wurtzite AlN with Y on 33.3% of the cation sites (stress-free, one quasi-random Al32Y16N48 cell, single domain) was studied in LDA (remark: not checked against measurements), where its elastic stiffness C$_{11}$ equals 255 GPa, its elastic stiffness C$_{12}$ equals 139 GPa, its elastic stiffness C$_{13}$ equals 127 GPa, its elastic stiffness C$_{33}$ equals 218 GPa and its elastic stiffness C$_{44}$ equals 75 GPa.
Within r²SCAN, Zn/Sn co-substituted wurtzite AlN with cation-site fractions of 25% Zn and 25% Sn (fully relaxed, single Al$_{24}$Zn$_{12}$Sn$_{12}$N$_{48}$ SQS, single domain) (remark: not checked against measurements) is found to have an elastic stiffness C$_{11}$ of 306 GPa, an elastic stiffness C$_{12}$ of 121 GPa, an elastic stiffness C$_{13}$ of 97 GPa, an elastic stiffness C$_{33}$ of 316 GPa and an elastic stiffness C$_{44}$ of 83 GPa.
Within GGA-PBEsol, Mg/Si co-substituted wurtzite AlN with cation-site fractions of 25% Mg and 25% Si (fully relaxed, single Al$_{24}$Mg$_{12}$Si$_{12}$N$_{48}$ SQS, single domain) (remark: not checked against measurements) is found to have an elastic stiffness C$_{11}$ of 332 GPa, an elastic stiffness C$_{12}$ of 126 GPa, an elastic stiffness C$_{13}$ of 104 GPa, an elastic stiffness C$_{33}$ of 310 GPa and an elastic stiffness C$_{44}$ of 101 GPa.
polar orthorhombic (Pca21) Hf$_{0.5}$Zr$_{0.5}$O$_{2}$ with Sn on 18.8% of the cation sites (zero external stress, one Hf$_{13}$Zr$_{13}$Sn$_{6}$O$_{64}$ SQS supercell, one domain, index 1 for the long axis and 3 for the polar axis, pointing along P relative to fluorite) was studied in GGA-PBEsol (remark: not checked against measurements), where its elastic stiffness C$_{11}$ equals 243 GPa, its elastic stiffness C$_{22}$ equals 359 GPa, its elastic stiffness C$_{33}$ equals 341 GPa, its elastic stiffness C$_{23}$ equals 107 GPa, its elastic stiffness C$_{13}$ equals 47 GPa and its elastic stiffness C$_{12}$ equals 96 GPa.
Zn/Zr co-substituted wurtzite GaN with cation-site fractions of 12.5% Zn and 12.5% Zr (fully relaxed, single Ga$_{36}$Zn$_{6}$Zr$_{6}$N$_{48}$ SQS, single domain) was studied in r²SCAN (remark: not checked against measurements), where its elastic stiffness C$_{11}$ equals 306 GPa, its elastic stiffness C$_{12}$ equals 135 GPa, its elastic stiffness C$_{13}$ equals 111 GPa, its elastic stiffness C$_{33}$ equals 282 GPa and its elastic stiffness C$_{44}$ equals 81 GPa.
Zn/Hf co-substituted wurtzite AlN with cation-site fractions of 8.33% Zn and 8.33% Hf (single-domain (0001) epitaxial film, +1% biaxial strain, alloy modeled by one Al$_{40}$Zn$_{4}$Hf$_{4}$N$_{48}$ SQS) was studied in LDA (remark: not checked against measurements), where its elastic stiffness C$_{11}$ equals 341 GPa, its elastic stiffness C$_{12}$ equals 136 GPa, its elastic stiffness C$_{13}$ equals 121 GPa, its elastic stiffness C$_{33}$ equals 283 GPa and its elastic stiffness C$_{44}$ equals 106 GPa.
Within r²SCAN+rVV10, Sr-doped polar orthorhombic Hf$_{0.5}$Zr$_{0.5}$O$_{2}$ (Pca2₁) with Sr on 3.12% of cation sites and charge-compensating vacancies on 1.56% of O sites (ε$_{biax}$ = 0%, (111) film, one Zr$_{16}$Hf$_{15}$SrO$_{63}$ SQS, monodomain, axes: 1 long, 3 along P (P = 0 in fluorite)) (remark: not checked against measurements) is found to have an elastic stiffness C$_{11}$ of 375 GPa, an elastic stiffness C$_{22}$ of 378 GPa, an elastic stiffness C$_{33}$ of 373 GPa, an elastic stiffness C$_{23}$ of 123 GPa, an elastic stiffness C$_{13}$ of 114 GPa and an elastic stiffness C$_{12}$ of 145 GPa.
Hf$_{0.5}$Zr$_{0.5}$O$_{2}$:(V,N) in the polar Pca2₁ phase, 12.5% cation-site V and 6.25% anion-site N (zero external stress, one Hf$_{14}$Zr$_{14}$V$_{4}$O$_{60}$N$_{4}$ SQS supercell, one domain, index 1 for the long axis and 3 for the polar axis, pointing along P relative to fluorite) was studied in GGA-PBEsol (remark: not checked against measurements), where its elastic stiffness C$_{11}$ equals 249 GPa, its elastic stiffness C$_{22}$ equals 351 GPa, its elastic stiffness C$_{33}$ equals 348 GPa, its elastic stiffness C$_{23}$ equals 125 GPa, its elastic stiffness C$_{13}$ equals 79 GPa and its elastic stiffness C$_{12}$ equals 103 GPa.
Within r²SCAN+rVV10, orthorhombic Pca2_1 ZrO$_{2}$ with Al and Ge on 6.25% and 3.12% of the cation sites and compensating V_O on 1.56% of the O sites (zero external stress, one Zr$_{29}$Al$_{2}$GeO$_{63}$ SQS supercell, one domain, index 1 for the long axis and 3 for the polar axis, pointing along P relative to fluorite) (remark: not checked against measurements; the polar phase is strongly distorted) is found to have an elastic stiffness C$_{11}$ of 299 GPa, an elastic stiffness C$_{22}$ of 385 GPa, an elastic stiffness C$_{33}$ of 396 GPa, an elastic stiffness C$_{23}$ of 137 GPa, an elastic stiffness C$_{13}$ of 97 GPa and an elastic stiffness C$_{12}$ of 123 GPa.
Within HSE, wurtzite AlN with Lu on 50% of the cation sites (stress-free, one quasi-random Al24Lu24N48 cell, single domain) (remark: not checked against measurements) is found to have an elastic stiffness C$_{11}$ of 223 GPa, an elastic stiffness C$_{12}$ of 126 GPa, an elastic stiffness C$_{13}$ of 122 GPa, an elastic stiffness C$_{33}$ of 167 GPa and an elastic stiffness C$_{44}$ of 90 GPa.
Within r²SCAN, wurtzite Al0.67Sc0.33N with Ge on 12.5% of the cation sites and compensating vacancies on 4.17% of the cation sites (stress-free, one quasi-random Al24Sc16Ge6N48 cell, single domain) (remark: not checked against measurements) is found to have an elastic stiffness C$_{11}$ of 275 GPa, an elastic stiffness C$_{12}$ of 131 GPa, an elastic stiffness C$_{13}$ of 108 GPa, an elastic stiffness C$_{33}$ of 210 GPa and an elastic stiffness C$_{44}$ of 90 GPa.
Within GGA-PBEsol, the polar o-phase of Hf$_{0.5}$Zr$_{0.5}$O$_{2}$ (Pca2₁) (ε$_{biax}$ = -1%, (101) film, one Hf$_{16}$Zr$_{16}$O$_{64}$ SQS, monodomain, axes: 1 long, 3 along P (P = 0 in fluorite)) (remark: not checked against measurements) is found to have an elastic stiffness C$_{11}$ of 402 GPa, an elastic stiffness C$_{22}$ of 385 GPa, an elastic stiffness C$_{33}$ of 378 GPa, an elastic stiffness C$_{23}$ of 132 GPa, an elastic stiffness C$_{13}$ of 125 GPa and an elastic stiffness C$_{12}$ of 166 GPa.
Within r²SCAN+rVV10, Zn-doped polar orthorhombic HfO$_{2}$ (Pca2₁) with Zn on 9.38% of cation sites and charge-compensating vacancies on 4.69% of O sites (zero external stress, one Hf$_{29}$Zn$_{3}$O$_{61}$ SQS supercell, one domain, index 1 for the long axis and 3 for the polar axis, pointing along P relative to fluorite) (remark: not checked against measurements) is found to have an elastic stiffness C$_{11}$ of 349 GPa, an elastic stiffness C$_{22}$ of 373 GPa, an elastic stiffness C$_{33}$ of 373 GPa, an elastic stiffness C$_{23}$ of 128 GPa, an elastic stiffness C$_{13}$ of 114 GPa and an elastic stiffness C$_{12}$ of 142 GPa.
O-deficient orthorhombic Pca2_1 Hf$_{0.75}$Zr$_{0.25}$O$_{2}$ with uncompensated vacancies on 4.69% of the O sites (zero external stress, one Hf$_{24}$Zr$_{8}$O$_{61}$ SQS supercell, one domain, index 1 for the long axis and 3 for the polar axis, pointing along P relative to fluorite) was studied in HSE (remark: not checked against measurements), where its elastic stiffness C$_{11}$ equals 366 GPa, its elastic stiffness C$_{22}$ equals 397 GPa, its elastic stiffness C$_{33}$ equals 379 GPa, its elastic stiffness C$_{23}$ equals 127 GPa, its elastic stiffness C$_{13}$ equals 107 GPa and its elastic stiffness C$_{12}$ equals 143 GPa.
Within r²SCAN, Ca/Ti co-substituted wurtzite AlN with cation-site fractions of 16.7% Ca and 16.7% Ti (single-domain (0001) epitaxial film, -1% biaxial strain, alloy modeled by one Al$_{32}$Ca$_{8}$Ti$_{8}$N$_{48}$ SQS) (remark: not checked against measurements) is found to have an elastic stiffness C$_{11}$ of 297 GPa, an elastic stiffness C$_{12}$ of 139 GPa, an elastic stiffness C$_{13}$ of 114 GPa, an elastic stiffness C$_{33}$ of 261 GPa and an elastic stiffness C$_{44}$ of 80 GPa.
Ca/Zr co-substituted wurtzite AlN with cation-site fractions of 8.33% Ca and 8.33% Zr (fully relaxed, single Al$_{40}$Ca$_{4}$Zr$_{4}$N$_{48}$ SQS, single domain) was studied in GGA-PBEsol (remark: not checked against measurements), where its elastic stiffness C$_{11}$ equals 307 GPa, its elastic stiffness C$_{12}$ equals 135 GPa, its elastic stiffness C$_{13}$ equals 116 GPa, its elastic stiffness C$_{33}$ equals 263 GPa and its elastic stiffness C$_{44}$ equals 91 GPa.